a photodiode's simulation (drift-diffusion, with HSE06's gap and AMSET on r²SCAN's bands) gives Zn3TeO6 (space group R-3) (wavelength: 193, thickness: 1200, diameter: 40, bias: 3, gap: HSE06, bands: semilocal) a quantum efficiency at a wavelength of 193 nm of 100 % and a photocurrent density at saturation of 1556.5 A/cm².